DFT results

* VS2Br2 in C2/m, no. 12: r2SCAN+rVV10 effective mass of electrons in the layer plane 5.4 mₑ, density of states effective mass for electrons 6.5 mₑ, effective density of states for electrons at T = 300 K 4.2e+20 per cm³, energy offset of the next same-spin conduction band 0.00 eV, mh* 4.9 mₑ, in-plane effective mass of holes 3.7 mₑ